HSE06 hybrid DFT gives Rh6Pt (C2/m) (-0.8% uniaxial strain along [010]) a calculated band gap of 0.00 eV.